Simulation summary

crystal  space group  theory  remark  density [g/cm³]
Ba2Pd4Sn3Bi  P-4m2  r2SCAN  -  8.38
BaBiAlS4  P21/m  r2SCAN+rVV10  elastically unstable  4.63
CaZnF5  C2/c  r2SCAN  -  3.34
ScIn3F6  I4/m  r2SCAN  -  4.53
barium hexafluoroiridate(IV)  R-3m  r2SCAN  -  6.25
SnGeO3  P21/c  r2SCAN+rVV10  elastically unstable  4.53
La2AgZn3In4  P-4m2  r2SCAN  -  7.43
Sr2Au3ZnSn4  P-4m2  r2SCAN  -  8.74